Computed values

Compound	Symmetry	System	Method	Carrier drift mobility (300 K) [cm²/Vs]	μw (300 K) [cm²/Vs]	Carrier diffusion coefficient at 300 K [cm²/s]	Transport lifetime τtr at 300 K [fs]	Percentage of resistivity due to acoustic-phonon scattering, rounded to the nearest 5 percent	Conductivity effective mass at 300 K [m₀]
rutile SnO2	P42/mnm	mobile electrons	PBEsol on HSE06 bands	390	43	10	52	0.00	0.23